Calculated properties

[HSE06 on r2SCAN geometries] amorphous InGaZnO4 of low density (5.53 g/cm³), O atom (bonded to 1 In and 2 Ga at 1.84 to 2.09 Å), defect-free, quenched sample 6 (remark: such values missed their lab check; a learned potential made the glass): ¹⁷O NMR quadrupolar coupling parameter C_Q = 5.83 MHz